First-principles data

At the PBE level, the (11-20) surface of HgZnTe2 [P3m1] (9.0 Å film) shows an E_vac − E_CBM of 4.05 eV. At the rev-vdW-DF2 level, LiSbTe₂(100) [#113] (14.6 Å thick) shows an E_vac − E_CBM of 4.52 eV. At the r²SCAN level, Al₂PAs(112̄0) [#160] (11.9 Å thick) shows an E_vac − E_CBM of 4.33 eV. At the r²SCAN level, 4H-germanium(0001) [#194] (20.0 Å thick hydrogen-passivated film) shows an E_vac − E_CBM of 4.22 eV. At the LDA level, a 2D sheet of Na₂H₆SnO₆ [#148] (2L) shows an E_vac − E_CBM of 2.46 eV. At the SCAN level, silver indium sulfide(010) [#33] (12.3 Å thick) shows an E_vac − E_CBM of 4.65 eV. According to LDA, SC16 gallium arsenide(110) [#205] (12.2 Å thick) has an E_vac − E_CBM of 4.61 eV. When GaAs (F-43m) is measured, the electron affinity is 4.07 eV (single crystal, (110) face, photoelectric threshold minus gap). At the r²SCAN level, marcasite-type osmium diphosphide(010) (5.9 Å thick) shows an E_vac − E_CBM of 4.89 eV.